DFT results

At the r²SCAN level, La$_2$Cu$_2$AsO$_2$Se [P4mm, no. 99] shows a Se 4p PDOS at E$_F$ (states/eV/Se atom) of 0.18.
According to r²SCAN, Pd$_{14}$AgSn [P4/mmm, no. 123] has a Pd 4d PDOS at E$_F$ (states/eV/Pd atom) of 1.32, an Ag 4d PDOS at E$_F$ (states/eV/Ag atom) of 0.086, a Sn 5s PDOS at E$_F$ (states/eV/Sn atom) of 0.11 and a Sn 5p PDOS at E$_F$ (states/eV/Sn atom) of 0.22.
At the r²SCAN level, Ni$_{15}$AlSn$_4$ [P4/mmm, no. 123] shows a Ni 3d PDOS at E$_F$ (states/eV/Ni atom) of 0.62, an Al 3p PDOS at E$_F$ (states/eV/Al atom) of 0.094, a Sn 5s PDOS at E$_F$ (states/eV/Sn atom) of 0.041 and a Sn 5p PDOS at E$_F$ (states/eV/Sn atom) of 0.086.
At the r²SCAN level, Mg$_2$Zn$_3$ [Cmce, no. 64] shows a Zn 3d PDOS at E$_F$ (states/eV/Zn atom) of 0.004.
According to r²SCAN, Sc2ZrOs3Si3 [Amm2] has a Sc 3d PDOS at E$_F$ (states/eV/Sc atom) of 0.17, a Zr 4d PDOS at E$_F$ (states/eV/Zr atom) of 0.25, an Os 5d PDOS at E$_F$ (states/eV/Os atom) of 0.38 and a Si 3p PDOS at E$_F$ (states/eV/Si atom) of 0.092.
According to r²SCAN, Zr$_3$Ni$_4$As$_4$ [Pm, no. 6] has a Zr 4d PDOS at E$_F$ (states/eV/Zr atom) of 0.31, a Ni 3d PDOS at E$_F$ (states/eV/Ni atom) of 0.21, an As 4s PDOS at E$_F$ (states/eV/As atom) of 0.007 and an As 4p PDOS at E$_F$ (states/eV/As atom) of 0.077.
According to r²SCAN+rVV10, Y$_8$GaGe$_3$Te$_4$ [R$\bar{3}$m, no. 166] has an Y 4d PDOS at E$_F$ (states/eV/Y atom) of 0.46, a Ga 4s PDOS at E$_F$ (states/eV/Ga atom) of 0.001, a Ga 4p PDOS at E$_F$ (states/eV/Ga atom) of 1.36, a Ge 4s PDOS at E$_F$ (states/eV/Ge atom) of 0.002, a Ge 4p PDOS at E$_F$ (states/eV/Ge atom) of 0.30 and a Te 5s PDOS at E$_F$ (states/eV/Te atom) of 0.003.
At the r²SCAN level, V$_6$CrPt [Amm2, no. 38] shows a V 3d PDOS at E$_F$ (states/eV/V atom) of 0.64, a Cr 3d PDOS at E$_F$ (states/eV/Cr atom) of 0.68 and a Pt 5d PDOS at E$_F$ (states/eV/Pt atom) of 0.27.
According to r²SCAN, PtAuSn$_6$ [C2/m, no. 12] has a Pt 5d PDOS at E$_F$ (states/eV/Pt atom) of 0.12, an Au 5d PDOS at E$_F$ (states/eV/Au atom) of 0.048, a Sn 5s PDOS at E$_F$ (states/eV/Sn atom) of 0.050 and a Sn 5p PDOS at E$_F$ (states/eV/Sn atom) of 0.55.
At the r²SCAN level, BaTiRhP2 [I-4m2, no. 119] shows a Ba 5d PDOS at E$_F$ (states/eV/Ba atom) of 0.11, a Ti 3d PDOS at E$_F$ (states/eV/Ti atom) of 0.60, a Rh 4d PDOS at E$_F$ (states/eV/Rh atom) of 0.79 and a P 3p PDOS at E$_F$ (states/eV/P atom) of 0.19.
According to r²SCAN, ScMg8Pd6 [R-3] has a Sc 3d PDOS at E$_F$ (states/eV/Sc atom) of 0.71 and a Pd 4d PDOS at E$_F$ (states/eV/Pd atom) of 0.10.
According to r²SCAN, YScIr$_2$Ga$_4$ [Amm2, no. 38] has an Y 4d PDOS at E$_F$ (states/eV/Y atom) of 0.71, a Sc 3d PDOS at E$_F$ (states/eV/Sc atom) of 0.87, an Ir 5d PDOS at E$_F$ (states/eV/Ir atom) of 0.53, a Ga 4s PDOS at E$_F$ (states/eV/Ga atom) of 0.040 and a Ga 4p PDOS at E$_F$ (states/eV/Ga atom) of 0.39.
According to r²SCAN, Rh3Al [P63/mmc] has a Rh 4d PDOS at E$_F$ (states/eV/Rh atom) of 0.73 and an Al 3p PDOS at E$_F$ (states/eV/Al atom) of 0.12.
According to r²SCAN, W$_3$P [I$\bar{4}$2m, no. 121] has a W 5d PDOS at E$_F$ (states/eV/W atom) of 0.68 and a P 3p PDOS at E$_F$ (states/eV/P atom) of 0.074.
At the r²SCAN level, UIr$_2$Ge$_2$ [P4/nmm, no. 129] shows a U 6d PDOS at E$_F$ (states/eV/U atom) of 0.45, a U 5f PDOS at E$_F$ (states/eV/U atom) of 1.55, an Ir 5d PDOS at E$_F$ (states/eV/Ir atom) of 0.32, a Ge 4s PDOS at E$_F$ (states/eV/Ge atom) of 0.035 and a Ge 4p PDOS at E$_F$ (states/eV/Ge atom) of 0.21.
According to r²SCAN, Au$_4$GaSn [C2/m, no. 12] has an Au 5d PDOS at E$_F$ (states/eV/Au atom) of 0.081, a Ga 4s PDOS at E$_F$ (states/eV/Ga atom) of 0.12, a Ga 4p PDOS at E$_F$ (states/eV/Ga atom) of 0.33, a Sn 5s PDOS at E$_F$ (states/eV/Sn atom) of 0.085 and a Sn 5p PDOS at E$_F$ (states/eV/Sn atom) of 0.40.
According to r²SCAN, Fe$_2$Rh$_3$Si [Cmmm, no. 65] has a Fe 3d PDOS at E$_F$ (states/eV/Fe atom) of 0.79, a Rh 4d PDOS at E$_F$ (states/eV/Rh atom) of 0.29 and a Si 3p PDOS at E$_F$ (states/eV/Si atom) of 0.14.
At the r²SCAN level, Ti$_2$Fe$_5$AlB$_2$ [P4/mbm, no. 127] shows a Ti 3d PDOS at E$_F$ (states/eV/Ti atom) of 0.31, a Fe 3d PDOS at E$_F$ (states/eV/Fe atom) of 0.96, an Al 3p PDOS at E$_F$ (states/eV/Al atom) of 0.076 and a B 2p PDOS at E$_F$ (states/eV/B atom) of 0.081.
According to r²SCAN, VAgGa [P4/nmm, no. 129] has a V 3d PDOS at E$_F$ (states/eV/V atom) of 1.02, an Ag 4d PDOS at E$_F$ (states/eV/Ag atom) of 0.035, a Ga 4s PDOS at E$_F$ (states/eV/Ga atom) of 0.034 and a Ga 4p PDOS at E$_F$ (states/eV/Ga atom) of 0.17.
At the r²SCAN level, Sc$_3$ZrRu$_4$ [R$\bar{3}$m, no. 166] shows a Sc 3d PDOS at E$_F$ (states/eV/Sc atom) of 0.43, a Zr 4d PDOS at E$_F$ (states/eV/Zr atom) of 0.46 and a Ru 4d PDOS at E$_F$ (states/eV/Ru atom) of 0.46.
According to r²SCAN, SrMnGe$_2$ [P2$_1$/m, no. 11] has a Sr 4d PDOS at E$_F$ (states/eV/Sr atom) of 0.24, a Mn 3d PDOS at E$_F$ (states/eV/Mn atom) of 0.37, a Ge 4s PDOS at E$_F$ (states/eV/Ge atom) of 0.032 and a Ge 4p PDOS at E$_F$ (states/eV/Ge atom) of 0.28.
According to r²SCAN, LiPd3Ga [Cmcm] has a Pd 4d PDOS at E$_F$ (states/eV/Pd atom) of 0.19, a Ga 4s PDOS at E$_F$ (states/eV/Ga atom) of 0.054 and a Ga 4p PDOS at E$_F$ (states/eV/Ga atom) of 0.35.
At the r²SCAN level, V$_4$Ru$_4$Rh$_5$ [I4/m, no. 87] shows a V 3d PDOS at E$_F$ (states/eV/V atom) of 0.88, a Ru 4d PDOS at E$_F$ (states/eV/Ru atom) of 0.91 and a Rh 4d PDOS at E$_F$ (states/eV/Rh atom) of 0.48.
According to r²SCAN, ThFe4Al8 [I4/mmm] has a Th 6d PDOS at E$_F$ (states/eV/Th atom) of 0.33, a Th 5f PDOS at E$_F$ (states/eV/Th atom) of 0.27, a Fe 3d PDOS at E$_F$ (states/eV/Fe atom) of 0.76 and an Al 3p PDOS at E$_F$ (states/eV/Al atom) of 0.25.